PBEsol predicts that the chalcopyrite magnesium silicon nitride (1 1 0) surface (film 9.8 angstroms in thickness) has a surface energy γ of 2.22 J/m2. PBEsol gives the CoFeSi4 (0 0 1) surface (C2/m) (film 19.3 angstroms in thickness) (remark: doubtful: the reference from which the result counts may be unsound) a surface energy γ of 2.23 J/m2. AM05 gives the platinum tetrafluoride (1 1 0) surface (Fdd2) (film 13.5 angstroms in thickness) (remark: doubtful: it includes the strain energy of another functional's geometry) a surface energy γ of 0.71 J/m2. PBE+D3(BJ) predicts that the (11-20) surface of MgZn2O3 (P3m1) (9.8 Å film) (remark: doubtful: it includes the strain energy of another functional's geometry) has a surface energy γ of 1.31 J/m2. PBEsol predicts that the Ni2HfSi2 (1 0 0) surface (I4/mmm) (film 3.7 angstroms in thickness) has a surface energy γ of 2.31 J/m2. PBE gives the AlGaPSb (11-20) surface (R3m) (film 4.1 angstroms in thickness) (remark: doubtful: it includes the strain energy of another functional's geometry) a surface energy γ of 0.43 J/m2. PBEsol predicts that the Ag2GeS3 (0 1 0) surface (Cmc2_1) (film 3.5 angstroms in thickness) (remark: doubtful: it includes the strain energy of another functional's geometry) has a surface energy γ of 0.32 J/m2. PBEsol predicts that the VAlC2 (10-10) surface (P6_3mc) (film 8.6 angstroms in thickness) has a surface energy γ of 1.83 J/m2. PBE gives the FePCl (1 0 0) surface (Pmn2_1) (film 6.6 angstroms in thickness) (remark: doubtful) a surface energy γ of 0.92 J/m2. optB88-vdW gives the CrTiO4 (1 0 0) surface (Cmmm) (film 6.4 angstroms in thickness) (remark: doubtful: it includes the strain energy of another functional's geometry) a surface energy γ of 0.84 J/m2. PBEsol gives the (001) surface of Fe (Fm-3m) (3.6 Å film) (remark: doubtful) a surface energy γ of 2.85 J/m2. Measurements on Fe (Im-3m) find a mean surface energy of 2 J/m² (rounded value). PBEsol gives the (001) surface of Ni (Fm-3m) (10.6 Å film) (remark: doubtful: it includes the strain energy of another functional's geometry) a surface energy γ of 2.59 J/m2. Experimentally, Ni (Fm-3m) has a mean surface energy of 1.9 J/m² (solid-vapour, near melting point). PBE predicts that the Sn2Ni3Sb2 (0 0 1) surface (C2/m) (film 15.1 angstroms in thickness) (remark: doubtful: it includes the strain energy of another functional's geometry) has a surface energy γ of 0.63 J/m2. PBE predicts that the Al2Ni3Sb2 (0 1 0) surface (Cm) (film 7.9 angstroms in thickness) has a surface energy γ of 1.10 J/m2. PBE gives the NiAs-type SnPt (10-10) surface (film 14.3 angstroms in thickness) (remark: doubtful: it includes the strain energy of another functional's geometry) a surface energy γ of 0.91 J/m2. PBE predicts that the Mn2LaGe2 (1 0 1) surface (I4/mmm) (film 3.8 angstroms in thickness) (remark: doubtful: it includes the strain energy of another functional's geometry) has a surface energy γ of 1.45 J/m2. SevenNet-l3i5 (machine-learned potential) gives the ZrCo2Si2 (1 0 0) surface (I4/mmm) (film 7.4 angstroms in thickness) a surface energy γ of 2.15 J/m2. PET-MAD-S 1.6 (machine-learned potential) predicts that the AlCoW (0001) surface (P3_112) (film 4.3 angstroms in thickness) has a surface energy γ of 1.95 J/m2. PBEsol gives the baddeleyite-type TaNO (0 0 1) surface (film 7.7 angstroms in thickness) a surface energy γ of 1.87 J/m2. PBE predicts that the (001) surface of stishovite (SiO2) (P42/mnm) (8.1 Å film) has a surface energy γ of 2.47 J/m2. As measured, SiO2 (amorphous, fused silica) has a mean surface energy of 0.3 J/m² (approximate, solid-vapour). r2SCAN+D3(BJ) gives the (110) surface of beta-LiPb (Pm-3m) (12.4 Å film) (remark: doubtful: it includes the strain energy of another functional's geometry) a surface energy γ of 0.63 J/m2. rev-vdW-DF2 gives the AlB2-type molybdenum diboride (11-20) surface (film 4.5 angstroms in thickness) (remark: doubtful: it includes the strain energy of another functional's geometry) a surface energy γ of 2.64 J/m2. r²SCAN predicts that the (100) surface of CrCS (Pmn21) (7.2 Å film) (remark: doubtful: it includes the strain energy of another functional's geometry) has a surface energy γ of 0.71 J/m2. rigid-ion Morse (force field) predicts that the (001) surface of rock-salt SrO (Fm-3m) (7.7 Å film) has a surface energy γ of 0.59 J/m2. rigid-ion Morse (force field) gives the ilmenite nickel titanate (0001) surface (R-3) (film 9.0 angstroms in thickness) a surface energy γ of 1.71 J/m2. PBE gives the ZnCu3 (1 1 0) surface (Pmmm) (film 6.3 angstroms in thickness) (remark: doubtful: it includes the strain energy of another functional's geometry) a surface energy γ of 1.46 J/m2. PET-MAD-S 1.6 (machine-learned potential) gives the InYN2 (0 0 1) surface (I4_1/amd) (film 9.3 angstroms in thickness) a surface energy γ of 1.15 J/m2. PBE predicts that the Ni4Pt3 (1 0 0) surface (C2/m) (film 16.0 angstroms in thickness) has a surface energy γ of 2.02 J/m2. r²SCAN gives the AlGa4As4Sb (0 1 0) surface (Cm) (film 4.1 angstroms in thickness) (remark: doubtful: it includes the strain energy of another functional's geometry) a surface energy γ of 0.55 J/m2. PBEsol gives the Ni2CoSi6 (0 0 1) surface (Immm) (film 22.6 angstroms in thickness) a surface energy γ of 1.56 J/m2. r2SCAN+D3(BJ)-ATM predicts that the titanium dioxide (11-20) surface (P6_222) (film 9.5 angstroms in thickness) (remark: doubtful: it includes the strain energy of another functional's geometry) has a surface energy γ of 0.73 J/m2. Experiment gives TiO2 (rutile, P42/mnm) a mean surface energy of 2.2 J/m² (anhydrous surface). SevenNet-0 (machine-learned potential) gives the Co3Ir (1 1 0) surface (Cmc2_1) (film 13.1 angstroms in thickness) a surface energy γ of 2.24 J/m2.